Computed values

- adsorbed O2 on Rh(111) with preadsorbed PF3 at 3.0 per nm², 1.01 nm² surface supercell: RPBE//rev-vdW-DF2 (remark: the same calculation in rev-vdW-DF2 missed its lab check on clean surfaces; an adsorbed state may be short-lived) weakening of adsorption relative to the clean surface (positive if weaker) 0.10 eV